{"formula": "Li2CdCl2Br2", "sg": "#65", "xc": "PBEsol+D3(BJ)", "remark": "doubtful", "hole effective mass mh* harmonically averaged over directions [m_0]": 0.631}
{"formula": "HgPb3Se3Te", "sg": "#160", "xc": "DFT (LDA)", "hole effective mass mh* harmonically averaged over directions [m_0]": 0.327}
{"formula": "BGaAl3As5", "sg": "#44", "xc": "DFT (LDA)", "hole effective mass mh* harmonically averaged over directions [m_0]": 0.208}
{"formula": "InGa3Al4P8 (indium gallium aluminum phosphide)", "sg": "#160", "xc": "DFT (LDA)", "hole effective mass mh* harmonically averaged over directions [m_0]": 0.405}
{"formula": "Ba2AuAs", "sg": "R-3m", "xc": "DFT-HSE06", "remark": "doubtful", "hole effective mass mh* harmonically averaged over directions [m_0]": 1.187}
{"formula": "CdZn3O4 (cadmium zinc oxide)", "sg": "#166", "xc": "DFT-PBEsol", "remark": "doubtful: the gap is so narrow that the bands may be inverted", "hole effective mass mh* harmonically averaged over directions [m_0]": 0.740}
{"formula": "KLiHgTe2 (potassium lithium mercury telluride)", "sg": "#119", "xc": "N12-SX", "remark": "doubtful", "hole effective mass mh* harmonically averaged over directions [m_0]": 0.286}
{"formula": "CsSbS2", "sg": "#166", "xc": "vdW-DF-C09", "hole effective mass mh* harmonically averaged over directions [m_0]": 0.598}